Computed values

| Compound | System | Functional | Remark | Result |
|---|---|---|---|---|
| stack of amorphous Al2O3 on SnO(001) | int. 2 | HSE06+D3(BJ) | one small model of the interface; this method missed its lab check | valence band offset (VBM of SnO less that of amorphous Al2O3) 3.37 eV; conduction band offset (CBM of amorphous Al2O3 less that of SnO) 1.83 eV |
| amorphous InGaZnO4 of low density (5.53 g/cm³) | O atom (bonded to 1 In and 2 Ga; 3.79 Å from the defect) at an O vacancy holding two H (charge +2; as one H on metal and a hydroxyl; the missing O was bonded to 1 Ga and 2 Zn; nearest metals Ga at 2.1 Å, Zn at 2.2 Å, Zn at 2.5 Å, Zn at 3.3 Å and Ga at 3.9 Å) | DFT-r2SCAN | such values missed their lab check; a learned potential made the glass | quadrupole coupling C_Q of ¹⁷O 6.25 MHz; field-gradient asymmetry η 0.32 |